First-principles data

compound & space group & system & method & remark & result & observed \\
\hline
TaIrPtAl & R3m & - & N12 & doubtful: it relaxed to a cell whose proportions differ from the given one's by over 8% & mean atomic volume 15.5 Å^3/atom & - \\
HfW$_{2}$O$_{8}$ & P$\bar{3}$m1 & +1.6% (0001) biaxial strain & r2SCAN+D3(BJ) & doubtful: it relaxed to a cell whose proportions differ from the given one's by over 8% & theoretical E$_{g}$ (direct) 4.301 eV & - \\
SnAgSb & P4/nmm & - & r²SCAN & - & mean atomic volume 25.3 Å^3/atom & - \\
Cu$_{2}$InAlS$_{4}$ & I$\bar{4}$2m & - & r2SCAN+D3(BJ)-ATM & - & mean atomic volume 19.5 Å^3/atom & - \\
SrMgIn$_{2}$Zn$_{2}$ & P$\bar{3}$m1 & - & GGA-PBEsol & - & N(E) within ~0.2 eV of E$_{F}$ 0.399 states/eV per atom; directionally averaged bare plasma frequency 4.997 eV; unscreened plasma energy in the basal plane 5.183 eV; c-axis Drude plasma frequency 4.602 eV; direction-averaged ρλ 15.67 10⁻¹⁶ Ω m²; resistivity–mean free path product in the basal plane 14.42 10⁻¹⁶ Ω m² & - \\
RuNi2Ge3 & P4/mmm & - & LDA & - & N(E) within ~0.4 eV of E$_{F}$ 0.434 states/eV per atom & - \\
Mg$_{6}$CuGa$_{2}$ & P$\bar{6}$2m & - & optB88-vdW & - & theoretical band gap 0.00 eV & - \\
Mn$_{3}$Si & Pm$\bar{3}$n & - & HSE & - & N(E) within ~0.2 eV of E$_{F}$ 0.398 states/eV per atom; spin polarization ratio near the Fermi energy -27.76 %; maximum site-projected spin moment 4.047 Bohr magnetons & Mn3Si (Heusler type, Fm-3m): ordered moment 0.2 μB (for Mn, Mn II site, approximate) \\
Ac2Lu2Te5S & Cm & -0.8% biaxial strain in the (010) plane & r²SCAN & - & unit cell dimension a 13.85 Å; cell parameter along the b axis 4.329 Å; unit cell dimension c 10.89 Å; volumetric mass density 7.500 g/cc; ⟨d$_{NN}$⟩ 2.988 Å; smallest first-neighbour distance of tellurium 2.922 Å & - \\
MnFeSi$_{4}$ & P4/mmm & - & r²SCAN & - & mean atomic volume 12.5 Å^3/atom & - \\
NaAg$_{2}$BiBr$_{4}$Cl$_{2}$ & P1 & - & r²SCAN & - & average electron effective mass 1.02 m_0 & - \\
SrCaFe$_{4}$Ge$_{4}$ & Cmmm & - & GGA-PBEsol & - & net magnetic moment μ 0.40 μ_B/atom & - \\
TaVSi & Imma & - & GGA-PBEsol & - & enthalpy of formation -0.53 eV per atom & - \\
Cr3Si & Pm-3n & -3.6% biaxial strain in the (110) plane & HSE & - & theoretical band gap 0.00 eV & unstrained Cr3Si (A15, Pm-3n): band gap 0 eV (metallic, no gap) \\
RbLa$_{2}$TlSe$_{4}$ & P$\bar{6}$m2 & - & PET-MAD-S 1.6 (machine-learned potential) & - & mean atomic volume 33.3 Å^3/atom & - \\
Cd$_{2}$Ge$_{2}$P$_{3}$Sb & C2 & - & GGA-PBEsol & - & lowest Γ-point phonon frequency excluding acoustic modes (imaginary reported as negative) 48.59 cm^-1 & - \\